crystal & case & theory & E$_{strain}$ [meV per atom] & ⟨σ$_{∥}$⟩ (tension positive) [GPa] \\
\hline
ZnO (zinc(II) oxide) & (0001) in-plane biaxial strain of +0.75% & Tersoff (force field) & 0.911 & 1.651 \\